Crystal	Symmetry	Theory	Result
PrSc3S6	P21/m	r2SCAN	hole mass (at 5° from [10−1]) 0.34 m_e; hole mass (along b) 1.1 m_e; hole mass (at 7° from [101]) 1.6 m_e
IrIn8Bi2	P-1	r2SCAN	theoretical band gap with spin-orbit coupling 0.00 eV
GaNbHf2	#123	r2SCAN	permittivity at 633 nm (ε1) 2.3; permittivity at 633 nm (ε2) 19
ordered Sr0.4Ca0.6GaSi	#187	r2SCAN	elastic constant (C11) 148 GPa; elastic constant (C12) 47.8 GPa; elastic constant (C13) 25.9 GPa; elastic constant (C33) 75.8 GPa; elastic constant (C44) 42.4 GPa